Computed values

## diamond cubic Si (space group Fd-3m), Zn on Si's site next to Zn on Si's site, charge -1, spin 1/2, about C2h symmetry, nucleus: Si with 1 Zn at 2.33 Å and 3 Si at 2.33 to 2.36 Å, 4.02 Å from the atom with the most spin, mean of 2 alike
DD-PBE0 on HSE06 geometries results
remark: probably depends on the cell's size; rough, as it's sensitive to the k-mesh; the isotropic part lacks core polarization
isotropic hyperfine constant a(²⁹Si): 6.90 MHz
silicon-29 dipolar hyperfine coupling constant (A∥ − A_iso)/2: -0.79 MHz